Computed values

Task: estimate the effective-mass theory with HSE06 parameters and dopant level result for GaAs with 1.8×10¹⁴ cm⁻³ Si at +0.3% strain (remark: the next with an even envelope).
Answer: level spacing ΔE (ground to next level) 12.9 meV

Q: What does VASP (PBEsol) give for GaP doped with Zn to 1×10¹³ cm⁻³ at a strain of +0.5% (remark: the next with an even envelope)?
A: The level spacing ΔE (ground to next level) is 26.3 meV.

Q: What does effective-mass theory with HSE06 parameters and dopant level give for GaP doped with Mg to 1×10¹³ cm⁻³ at a strain of +0.6% (remark: the next with an even envelope)?
A: The level spacing ΔE (ground to next level) is 32.6 meV.

Task: estimate the effective-mass theory with HSE06 parameters and dopant level result for phosphorus-doped silicon with an impurity concentration of 3.5×10¹⁴/cm³ (remark: the next with an even envelope).
Answer: level spacing ΔE (ground to next level) 7.24 meV

Task: estimate the VASP (PBEsol) result for GaP doped with Be to 1×10¹³ cm⁻³ at a strain of +0.6% (remark: the next with an even envelope).
Answer: level spacing ΔE (ground to next level) 31.3 meV

Q: What does VASP (r2SCAN) give for GaAs doped with Zn to 2×10¹³ cm⁻³ at a strain of +0.315% (remark: the next with an even envelope)?
A: The level spacing ΔE (ground to next level) is 12.8 meV.

Task: estimate the effective-mass theory with HSE06 parameters and dopant level result for Cd-doped GaP (1×10¹⁷ cm⁻³) under +0.5% strain (remark: the next with an even envelope).
Answer: level spacing ΔE (ground to next level) 29.0 meV

Q: What does effective-mass theory with HSE06 parameters and dopant level give for InP with 1×10¹⁴ cm⁻³ Cd at +0.52% strain (remark: the next with an even envelope)?
A: The level spacing ΔE (ground to next level) is 25.2 meV.

Q: What does VASP (PBEsol) give for InP doped with Si to 1.5×10¹³ cm⁻³ at a strain of +0.6% (remark: the next with an even envelope)?
A: The level spacing ΔE (ground to next level) is 26.2 meV.

Q: What does VASP (r2SCAN) give for InP doped with Mg to 3×10¹³ cm⁻³ at a strain of −0.15% (remark: the next with an even envelope)?
A: The level spacing ΔE (ground to next level) is 5.87 meV.

Q: What does VASP (PBEsol) give for Si with 4×10¹⁴ cm⁻³ B at +0.15% strain (remark: the next with an even envelope)?
A: The level spacing ΔE (ground to next level) is 9.70 meV.

Q: What does VASP (r2SCAN) give for Ga-doped Si (1×10¹⁵ cm⁻³) at +0.4% strain (remark: the next with an even envelope)?
A: The level spacing ΔE (ground to next level) is 29.6 meV.

Q: What does VASP (PBEsol) give for beryllium-doped GaAs with N_Be = 6×10¹⁵/cm³ (remark: the next with an even envelope)?
A: The level spacing ΔE (ground to next level) is 0 meV.

Task: estimate the VASP (r2SCAN) result for silicon doped with 1×10¹³ cm⁻³ of bismuth at a strain of +0.45% (remark: the next with an even envelope).
Answer: level spacing ΔE (ground to next level) 9.14 meV

Q: What does VASP (PBEsol) give for SiC:P ([P] = 1.2×10¹⁶ cm⁻³, ε = +0.44%) (remark: the next with an even envelope)?
A: The level spacing ΔE (ground to next level) is 32.2 meV.

Task: estimate the effective-mass theory with HSE06 parameters and dopant level result for silicon doped with 4×10¹³ cm⁻³ of aluminum at a strain of +0.6% (remark: the next with an even envelope).
Answer: level spacing ΔE (ground to next level) 30.8 meV

Task: estimate the VASP (r2SCAN) result for InP (dopant: Ca, dopant density: 1.2×10¹⁵/cm³, applied strain: +0.52%) (remark: the next with an even envelope).
Answer: level spacing ΔE (ground to next level) 21.9 meV